Calculated properties

Compound; System; Method; Remark; Result
Ba (110)/HfO2 (110) (polar orthorhombic hafnia type); -; r²SCAN+rVV10; -; spacing 2.10 Å
film of W2B (211) on WSi2 (101); -; r²SCAN+rVV10; -; "work of separation 4.31 J/m²; shortest distance across 2.04 Å; contact potential -0.34 eV"
CdS–Cd0.25Mg0.75S0.75Te0.25 heterointerface on InP(001); -; HSE06 + spin-orbit coupling; -; "electron barrier from the first layer into the second 0.872 eV; hole barrier from the first layer into the second -0.402 eV; calculated first layer's gap 2.092 eV; calculated second layer's gap 2.561 eV"
AgNbO3–AgTaO3 heterointerface on PrScO3(001); -; a dielectric-dependent hybrid + spin-orbit coupling; this method failed a lab check: barrier for electrons; electron barrier from the first layer into the second 0.762 eV
film of TiSi2 (001) (Cmcm) on Nb3Si2 (100); -; r²SCAN+rVV10; -; "work of separation 3.83 J/m²; shortest distance across 2.37 Å; contact potential 1.11 eV"
TaSi2 on top of Si (001), with interfacial W; -; r²SCAN with HSE06 band edges; this method failed its lab check; "electron barrier 0.70 eV; hole barrier 0.42 eV"
Pm-3m YPd3(100) on Pm-3n V3Si(100); -; r²SCAN+rVV10; -; "work of separation 4.36 J/m²; shortest distance across 2.31 Å; contact potential 1.01 eV"
film of DyH2 (110) on rhombohedral GeTe (11-20); -; r²SCAN+rVV10; -; "shortest distance across 2.78 Å; interface dipole -2.51 eV"
P-6m2 WN(10-10) on P-31m BaSb2O6(11-20); -; r²SCAN+rVV10; -; "shortest distance across 1.72 Å; interface dipole 0.05 eV"
TaSb2 (001)/ZnO (11-20) Schottky contact; -; r²SCAN+rVV10 with HSE06 band edges; this method failed a lab check: a barrier's change between two metals on one substrate; "electron barrier -0.03 eV; hole barrier 2.55 eV"
1L MoTe2/Au (110) interface; -; r²SCAN+rVV10 with HSE06 band edges; this method failed a lab check: a barrier's change between two contacts, against spectra; "electron barrier 0.548 eV; hole barrier 0.828 eV"
film of BaNb4O6 (100) on RbTmO2 (0001); -; r²SCAN+rVV10; -; "shortest distance across 3.37 Å; interface dipole 1.85 eV"
N in place of Si at the interface of SiO2 on Si(111), abrupt model; 1.95×10¹⁴ per cm²; r²SCAN; "another sort of site lies lower; includes band bending; an idealized interface; this method failed its lab check"; potential step from the dopant (rise of SiO2's bands against Si's) -0.31 eV
film of cubic GaN (110) on tetragonal BaTiO3 (110); -; r²SCAN+rVV10; -; "work of separation 1.31 J/m²; shortest distance across 1.91 Å; interface dipole 1.42 eV"
Lu3Si5 on top of Si (001), with interfacial Se; -; r²SCAN with HSE06 band edges; this method failed its lab check; "electron barrier 0.00 eV; hole barrier 1.12 eV"
W (110)/paratellurite-structured TeO2 (100); -; r²SCAN+rVV10 with HSE06 band edges; the interface didn't stay intact; electron barrier 1.65 eV